Simulation summary

hydroxylated (101) face of α-cristobalite (SiO₂) bearing 4.9 Q³ silanols per nm², etch step (*O)2(*S)SiF + H(g) → (*O)2SiHF + *S• (H• breaking the Si-S back bond, from the Si side; S in place of one of the site's O neighbours), periodic slab with a lateral area of 1.63 nm²
functional: RPBE//r²SCAN+rVV10
remark: not checked against measurements
adsorption energy before reaction (negative if bound): 0.08 eV
reaction energy (from the separated reactants to the product): 0.42 eV

Si(100)-(2×1), with one H on each dimer atom, reaction Si-H* + Al(OMe)3 → Si-Al(OMe)2* + MeOH (ligand exchange on a hydrogen-ended surface), 1.18 nm² cell
functional: RPBE//r²SCAN+rVV10
remark: not checked against measurements
adsorption energy before reaction (negative if bound): 0.34 eV
reaction energy (from the separated reactants to the separated products): 0.86 eV
reaction energy (from the separated reactants to the adsorbed products, before desorption): 0.42 eV
desorption energy of the gaseous product: 0.44 eV